DFT results

amorphous InGaZnO_x (In/Ga/Zn molar ratio 3/1/1), 14 Zn atoms, undefected host, quenched structure no. 7 | DFT-r2SCAN (remark: not checked against measurements; a learned potential made the glass) | initial-state contribution to the zinc 1s binding-energy shift, averaged over the 11 atoms bonded to 4 O and referenced to the average of all zinc atoms: 0.00 eV | initial-state contribution to the zinc 1s binding-energy shift, averaged over the 3 atoms bonded to 5 O and referenced to the average of all zinc atoms: -0.02 eV